First-principles data

We ran PBE0-D3(BJ)//ωB97X-D3(BJ) on SiCl(CH$_{3}$)$_{3}$ + Zn(C$_{2}$H$_{5}$)$_{2}$ → Si(CH$_{2}$CH$_{3}$)(CH$_{3}$)$_{3}$ + Zn(C$_{2}$H$_{5}$)Cl (gas-phase ligand exchange) (remark: not checked against measurements) and found that its ΔH of reaction at 298 K is -55.4 kJ mol⁻¹.
When the gas-phase reaction Si(nBu)Cl3 → SiHCl3 + C4H8 (C4H8: 1-butene) is calculated with ωB97M(2)//PBE0-D3(BJ) (remark: not checked against measurements), the enthalpy change of the reaction at 298 K is 142.3 kJ mol⁻¹.
When the gas-phase reaction AlMe2(NEtMe) → AlHMe2 + MeN=CHMe is calculated with r2SCAN-D4//PBE0-D3(BJ) (remark: not checked against measurements), the enthalpy change of the reaction at 298 K is 169.2 kJ mol⁻¹.
When the gas-phase reaction ZrF4 + NH3 → ZrF3(NH2) + HF is calculated with ωB97M-V//PBE0-D3(BJ) (remark: not checked against measurements), the enthalpy change of the reaction at 298 K is 111.7 kJ mol⁻¹, the ΔG (298 K, 1 bar) is 102 kJ mol⁻¹, the ΔG (500 K, 1 bar) is 96 kJ mol⁻¹ and the ΔG (700 K, 1 bar) is 89 kJ mol⁻¹.
We ran r2SCAN+rVV10//PBE0-D3(BJ) on the gas-phase reaction SiBr3I → SiBr3 + I and found that its molar reaction enthalpy at 298 K is 272.0 kJ mol⁻¹.
We ran PW6B95-D3(BJ)//ωB97X-D3(BJ) (ωB97X-V for some structures) on the gas-phase oxidative addition NiCl2 + NH3 → NiH(NH2)Cl2 (remark: the same calculation in ωB97M-V missed its lab check on transition metals' reaction enthalpies; spin-contaminated; a species has a lower, rearranged form) and found that its ΔH of reaction at 298 K is 206.3 kJ mol⁻¹.
We ran ωB97M-V//PBE0-D3(BJ) on the gas-phase reaction Si(NHEt)(OMe)3 → SiH(OMe)3 + HN=CHMe (remark: not checked against measurements) and found that its enthalpy change of the reaction at 298 K is 164.4 kJ mol⁻¹, its ΔG (298 K, 1 bar) is 111 kJ mol⁻¹, its ΔG (500 K, 1 bar) is 73 kJ mol⁻¹ and its ΔG (700 K, 1 bar) is 36 kJ mol⁻¹.
We ran ωB97M(2)//PBE0-D3(BJ) on the gas-phase reaction ZnI2 + H2O → ZnI(OH) + HI (remark: not checked against measurements) and found that its enthalpy change of the reaction at 298 K is 111.7 kJ mol⁻¹.
When the metathesis reaction RhCl(PF3)2 + Si2H6 → RhH(PF3)2 + SiH3SiH2Cl in the gas phase is calculated with PBE0-D3(BJ)//ωB97X-D3(BJ) (remark: not checked against measurements), the ΔH of reaction at 298 K is 10.4 kJ mol⁻¹.
When the RuF4 + SiCl3F abstraction channel of the gas-phase RuF5 + SiCl3 reaction is calculated with ωB97M-V//ωB97X-D3(BJ) (remark: this method missed its lab check on transition metals' reaction enthalpies), the ΔH of reaction at 298 K is -412.7 kJ mol⁻¹, the free enthalpy of reaction Δ$_{r}$G at 100 °C and 1 bar is -410.4 kJ mol⁻¹, the free enthalpy of reaction Δ$_{r}$G at 200 °C and 1 bar is -409.6 kJ mol⁻¹, the free enthalpy of reaction Δ$_{r}$G at 300 °C and 1 bar is -408.7 kJ mol⁻¹ and the free enthalpy of reaction Δ$_{r}$G at 400 °C and 1 bar is -407.8 kJ mol⁻¹.
We ran ωB97M-V//ωB97X-D3(BJ) on the gas-phase proton-transfer reaction Zn(CH$_{3}$)$_{2}$ + HI → Zn(CH$_{3}$)I + CH$_{4}$ and found that its ΔH of reaction at 298 K is -173.5 kJ mol⁻¹, its free enthalpy of reaction Δ$_{r}$G at 100 °C and 1 bar is -168.1 kJ mol⁻¹, its free enthalpy of reaction Δ$_{r}$G at 200 °C and 1 bar is -166.6 kJ mol⁻¹, its free enthalpy of reaction Δ$_{r}$G at 300 °C and 1 bar is -164.8 kJ mol⁻¹ and its free enthalpy of reaction Δ$_{r}$G at 400 °C and 1 bar is -162.9 kJ mol⁻¹.
When the gas-phase reaction H2O + Si(OCH3)(OSiH3)3 → Si(OH)(OSiH3)3 + CH3OH (second reactant: a molecular model of a methoxy group; surface modeled: silica) is calculated with PBE0-D3(BJ)//ωB97X-D3(BJ) (remark: not checked against measurements), the ΔH of reaction at 298 K is 4.8 kJ mol⁻¹.
We ran r2SCAN-D4//PBE0-D3(BJ) on the gas-phase reaction Mg(thd)2 + HF → MgF(thd) + Hthd (thd: 2,2,6,6-tetramethyl-3,5-heptanedionato) (remark: not checked against measurements) and found that its enthalpy change of the reaction at 298 K is 70.5 kJ mol⁻¹.
We ran r2SCAN-D4//ωB97X-D3(BJ) on ScCl$_{3}$ + Zn(C$_{2}$H$_{5}$)$_{2}$ → Sc(C$_{2}$H$_{5}$)Cl$_{2}$ + Zn(C$_{2}$H$_{5}$)Cl (gas-phase ligand exchange) (remark: not checked against measurements) and found that its ΔH of reaction at 298 K is 33.8 kJ mol⁻¹.
When the vapor-phase conversion of IrCl(CO)$_{2}$ into IrH(NH$_{2}$)Cl(CO)$_{2}$ via NH$_{3}$ oxidative addition is calculated with ωB97M-V//ωB97X-D3(BJ) (remark: this method missed its lab check on transition metals' reaction enthalpies), the ΔH of reaction at 298 K is -51.2 kJ mol⁻¹, the free enthalpy of reaction Δ$_{r}$G at 100 °C and 1 bar is 8.1 kJ mol⁻¹, the free enthalpy of reaction Δ$_{r}$G at 200 °C and 1 bar is 23.7 kJ mol⁻¹, the free enthalpy of reaction Δ$_{r}$G at 300 °C and 1 bar is 39.1 kJ mol⁻¹ and the free enthalpy of reaction Δ$_{r}$G at 400 °C and 1 bar is 54.2 kJ mol⁻¹.
When the gas-phase reaction SiMe2(NMe2)2 + HF → SiMe2F(NMe2) + HNMe2 is calculated with r2SCAN-D4//PBE0-D3(BJ) (remark: not checked against measurements), the enthalpy change of the reaction at 298 K is -97.4 kJ mol⁻¹.
We ran r2SCAN-D4//PBE0-D3(BJ) on the gas-phase reaction Mo((CH3)3CN)2Cl2 → Mo(CH3C(CH3)N)((CH3)3CN)Cl2 + CH3 (remark: not checked against measurements) and found that its molar reaction enthalpy at 298 K is 232.9 kJ mol⁻¹.
When the gas-phase reaction TaCp(CO)4 → TaCp(CO)3 + CO is calculated with r2SCAN-D4//PBE0-D3(BJ) (remark: not checked against measurements; a ground state's spin is unsure), the molar reaction enthalpy at 298 K is 230.8 kJ mol⁻¹.
When the gas-phase reaction Zn(C2H5)I → ZnI + C2H5 is calculated with optB88-vdW//PBE0-D3(BJ) (remark: not checked against measurements), the molar reaction enthalpy at 298 K is 254.7 kJ mol⁻¹.
When the abstraction reaction WOCl$_{4}$ + SiCl$_{3}$ → WOCl$_{3}$ + SiCl$_{4}$ in the gas phase is calculated with PW6B95-D3(BJ)//ωB97X-D3(BJ) (remark: the same calculation in ωB97M-V missed its lab check on transition metals' reaction enthalpies; strong spin-orbit coupling is left out), the ΔH of reaction at 298 K is -163.9 kJ mol⁻¹.
We ran PW6B95-D3(BJ)//ωB97X-D3(BJ) on the gas-phase reaction MoOF4 + Si(NH2)3 → MoOF3 + SiF(NH2)3 (second reactant: a molecular model of a K centre, which is a threefold Si with an unpaired electron; surface modeled: silicon nitride) (remark: not checked against measurements; the pair has a much lower bound form, so the molecule may stay on the site instead) and found that its ΔH of reaction at 298 K is -256.7 kJ mol⁻¹.
When the gas-phase ligand exchange Si(CH3)3(N(CH3)2) + BH3 → SiH(CH3)3 + BH2N(CH3)2 is calculated with r2SCAN-D4//ωB97X-D3(BJ) (remark: not checked against measurements), the ΔH of reaction at 298 K is -116.2 kJ mol⁻¹.
We ran ωB97M(2)//PBE0-D3(BJ) on the gas-phase reaction IrCl(CO)2 + SiH4 → IrH(CO)2 + SiH3Cl (remark: not checked against measurements) and found that its enthalpy change of the reaction at 298 K is 38.6 kJ mol⁻¹.
When the gas-phase proton-transfer reaction NbI$_{5}$ + HCl → NbClI$_{4}$ + HI is calculated with ωB97M-V//ωB97X-D3(BJ) (remark: this method missed its lab check on transition metals' reaction enthalpies), the ΔH of reaction at 298 K is -14.1 kJ mol⁻¹, the free enthalpy of reaction Δ$_{r}$G at 100 °C and 1 bar is -17.8 kJ mol⁻¹, the free enthalpy of reaction Δ$_{r}$G at 200 °C and 1 bar is -19.2 kJ mol⁻¹, the free enthalpy of reaction Δ$_{r}$G at 300 °C and 1 bar is -20.7 kJ mol⁻¹ and the free enthalpy of reaction Δ$_{r}$G at 400 °C and 1 bar is -22.2 kJ mol⁻¹.
We ran ωB97M-V//ωB97X-D3(BJ) on the formation of Si(CH$_{3}$)$_{3}$(N(CH$_{3}$)$_{2}$) and SiH$_{3}$Cl from SiCl(CH$_{3}$)$_{3}$ and SiH$_{3}$N(CH$_{3}$)$_{2}$ by gas-phase ligand exchange (remark: not checked against measurements) and found that its ΔH of reaction at 298 K is 15.5 kJ mol⁻¹, its free enthalpy of reaction Δ$_{r}$G at 100 °C and 1 bar is 18.5 kJ mol⁻¹, its free enthalpy of reaction Δ$_{r}$G at 200 °C and 1 bar is 19.7 kJ mol⁻¹, its free enthalpy of reaction Δ$_{r}$G at 300 °C and 1 bar is 21.0 kJ mol⁻¹ and its free enthalpy of reaction Δ$_{r}$G at 400 °C and 1 bar is 22.4 kJ mol⁻¹.
We ran r2SCAN+rVV10//PBE0-D3(BJ) on the gas-phase reaction CH3CH(CH3)NC(CH3)NC(CH3)CH3 → CH3C(CH3)NC(CH3)NH + CH3CHCH2 (remark: not checked against measurements) and found that its molar reaction enthalpy at 298 K is 87.4 kJ mol⁻¹.
We ran PBE0-D3(BJ) on the gas-phase reaction Sb(OEt)3 → Sb(OH)(OEt)2 + C2H4 (remark: not checked against measurements) and found that its enthalpy change of the reaction at 298 K is 65.6 kJ mol⁻¹ and its reaction entropy at 298 K and 1 bar is 162 J/(mol K).
We ran ωB97M-V//PBE0-D3(BJ) on the gas-phase reaction Si(iPr)Cl3 → SiHCl3 + propene (remark: not checked against measurements) and found that its enthalpy change of the reaction at 298 K is 137.9 kJ mol⁻¹, its ΔG (298 K, 1 bar) is 88 kJ mol⁻¹, its ΔG (500 K, 1 bar) is 52 kJ mol⁻¹ and its ΔG (700 K, 1 bar) is 18 kJ mol⁻¹.
We ran PBE0-D3(BJ) on the gas-phase reaction SiCl(CH3)3 → SiCl(CH2)(CH3)2 + H (remark: not checked against measurements) and found that its molar reaction enthalpy at 298 K is 413.1 kJ mol⁻¹ and its reaction entropy at 298 K and 1 bar is 133 J/(mol K).
We ran CCSD(T)//PBE0-D3(BJ) on the gas-phase reaction BMe2(nBu) → BHMe2 + C4H8 (C4H8: 1-butene) (remark: not checked against measurements) and found that its enthalpy change of the reaction at 298 K is 125.3 kJ mol⁻¹.
We ran ωB97M(2)//PBE0-D3(BJ) on the gas-phase reaction cyclo[CH2CH2CH2CHCH] → cyclo[CH2CHCH2CHCH] + H (remark: not checked against measurements) and found that its molar reaction enthalpy at 298 K is 405.8 kJ mol⁻¹.
We ran CCSD(T)//PBE0-D3(BJ) on the gas-phase reaction TiCpEt3 → TiCpHEt2 + C2H4 (remark: not checked against measurements) and found that its enthalpy change of the reaction at 298 K is 115.3 kJ mol⁻¹.